PBE gives the point defect V$_{\mathrm{P}}^{0}$ (next to 3 Cd, 4 Li and 1 Zn) in Li$_{2}$CdZnP$_{2}$ (space group R3m) (24-atom supercell, elemental reference states) (remark: doubtful) a defect formation energy of 2.3 eV.